When triclinic Bi3AsO4F4 (P1, No. 1) is calculated with rVV10, the formation enthalpy is -1.83 eV/atom.
When tetragonal MgRbH2F (P4/mmm, No. 123) is calculated with DFT-r2SCAN, the electron effective mass is 0.42 m₀.
When cubic NiInSb (F-43m, No. 216) is calculated with rev-vdW-DF2, the D(E) averaged from about 0.2 eV below to about 0.2 eV above EF is 0.390 states/eV per atom, the mean Fermi velocity ⟨vF⟩ is 7.405 10⁵ m/s, the free-carrier plasma energy averaged over all directions is 5.286 eV and the bulk resistivity × MFP, directional mean is 13.50 10⁻¹⁶ Ω m².
We ran SevenNet-0 (machine-learned potential) on tetragonal ordered In0.5Al0.5P (P-4m2, No. 115) (at 1.5 gigapascals) (remark: without LO-TO splitting) and found that its highest Γ-point phonon frequency is 397 cm-1.
When YRh2NiB (P4/mmm) is calculated with optB88-vdW (remark: without LO-TO splitting), the highest Γ-point phonon frequency is 515 cm-1.
We ran PET-OMAD-S (machine-learned potential) on hexagonal TiHf5S6 (P-62m, No. 189) and found that its volume is 16.3 Å^3/atom.
We ran MS-B86bl on CaBr2 (Fm-3m) and found that its computed energy band gap is 4.60 eV.
We ran r²SCAN+D3(BJ)-ATM on trigonal TlCaO6I (P312, No. 149) (cell parameters taken from BaTlO6I) and found that its computed Eg^dir is 1.904 eV.
When tetragonal IrZr2 (I4/mcm, No. 140) ([100], [001] shear strain component = +4.5%) is calculated with r²SCAN+SOC, the computed energy band gap is 0.00 eV. In experiments on unstrained IrZr2 (I4/mcm), the band gap is 0 eV (a metal, no gap).
When tetragonal In4AuPdSc6 (I4/mmm, No. 139) is calculated with PET-MAD-S 1.6 (machine-learned potential), the elastic stiffness constant C44 is 46.15 GPa, the Voigt-Reuss-Hill Poisson ratio ν_VRH is 0.291, the isotropic aggregate VP is 4.061 km s⁻¹, the polycrystalline transverse sound velocity is 2.205 km s⁻¹ and the θD from elastic constants is 264.8 K.
When monoclinic Zn2MgRb2Se4 (C2/m, No. 12) is calculated with DFT (LDA), the computed energy band gap is 1.89 eV.
We ran LAK on InAl5As6 (C222) and found that its computed Eg^dir is 2.159 eV.
We ran DFT-HSE06 on monoclinic FeMn3B4 (Pm, No. 6) and found that its total magnetic moment per atom is 1.43 Bohr magnetons per atom.
We ran DFT-r2SCAN on Mg5S3Se2 (Cm) (+1.2% biaxial strain in the (001) plane) and found that its elastic strain energy is 1.447 meV per atom and its mean in-plane stress (negative in compression) is 0.798 GPa.
When trigonal AlCo2Si2 (P-3m1, No. 164) ((10-10) in-plane biaxial strain of +1.5%) is calculated with DFT-PBEsol, the lowest q = 0 optical phonon frequency ν_opt (minus sign if imaginary) is 202.3 cm-1.
When orthorhombic ZnCd2S3 (Cmc21, No. 36) is calculated with PET-OMat-S (machine-learned potential), the volume is 24.0 Å^3/atom.
When tetragonal RbO4Cl (I-42m, No. 121) is calculated with DD-PBE0, the computed energy band gap is 10.87 eV.
We ran DFT-r2SCAN on orthorhombic Al2RhRu2Ti (Cmmm, No. 65) and found that its ρ_calc is 8.256 g/cm3, its average nearest-neighbor distance ⟨dNN⟩ is 2.589 Å, its unit cell dimension a is 4.272 Å, its cell length b is 12.60 Å, its c-axis lattice parameter is 3.040 Å and its average distance from the Rh site to its 8 nearest neighbors is 2.614 Å.
When monoclinic Ra2Rb2SO2 (C2/m, No. 12) is calculated with DFT-PBEsol, the bulk elastic modulus is 25 GPa.
We ran DFT-PBEsol on Ag2GeS2Te (Cmc21) and found that its mh* (harmonic average over directions) is 0.125 m₀, its Hill-averaged shear modulus GH is 15.93 GPa, its Young's modulus E in the Hill approximation is 43.74 GPa, its largest normal-mode wavenumber at the simulation cell's Brillouin-zone center is 383.5 cm-1, its Voigt-Reuss-Hill Poisson ratio ν_VRH is 0.373 and its isotropic aggregate VP is 3.794 km s⁻¹.
When rhombohedral ordered Sn0.5Ge2.5C (R3m, No. 160) ((0001) in-plane biaxial strain of -1.5%) is calculated with DFT-PBEsol (remark: without LO-TO splitting), the highest Γ-point phonon frequency is 870 cm-1.
When Fe8Co3Ni (C2/m) is calculated with MEAM (force field), the bulk elastic modulus is 195 GPa.
We ran DFT-r2SCAN on rhombohedral ordered Hg0.25Cd0.75S0.75Se0.25 (R3m, No. 160) (remark: without LO-TO splitting) and found that its highest Γ-point phonon frequency is 291 cm-1.
We ran DFT-PBEsol on tetragonal IrTiSr (P4/nmm, No. 129) and found that its basal-plane resistivity due to electron-phonon scattering at 300 K is 52.27 μΩ-cm, its phonon-limited electrical resistivity ρc at 300 K is 303.9 μΩ-cm, its electron-phonon coupling strength λ is 0.396 and its electron mean free path λ (300 K) is 3.143 nm.
When Mg2Cd3HgSe6 (P3m1) is calculated with DFT-PBEsol, the formation enthalpy is -0.72 eV/atom.
We ran DFT-r2SCAN on monoclinic InPdAu4 (C2/m, No. 12) and found that its computed energy band gap is 0.00 eV.
We ran WC on orthorhombic TaYN2O (Pmc21, No. 26) and found that its formation enthalpy is -2.06 eV/atom.
We ran HLE16 on trigonal YLiSTe (P3m1, No. 156) and found that its one-third of the trace of the high-frequency dielectric tensor is 5.108, its long-wavelength index of refraction (isotropic average) is 2.260 and its signed birefringence (nε − nω) is -0.443.
When Cd3Ga3As3SeS2 (Cm) (on the lattice of Cd3Ga3Sb3SeS2) is calculated with DFT-r2SCAN, the computed energy band gap is 0.18 eV.
We ran DFT-PBEsol on MgHgSn2As4 (I-4) and found that its volume is 27.8 Å^3/atom.
When monoclinic Nb2PbO6 (C2/m, No. 12) ((001) in-plane biaxial strain of +3%) is calculated with AM05, the elastic strain energy is 15.42 meV per atom and the mean in-plane stress (negative in compression) is 5.433 GPa.
We ran WC on tetragonal Ni2ZrZn (P4/mmm, No. 123) and found that its D(E) averaged from about 0.2 eV below to about 0.2 eV above EF is 0.751 states/eV per atom and its mean Fermi velocity ⟨vF⟩ is 3.387 10⁵ m/s.